{"formula": "Rh2SnPb3", "sg": "Fmm2", "xc": "LAK", "calculated band-gap energy [eV]": 0.00}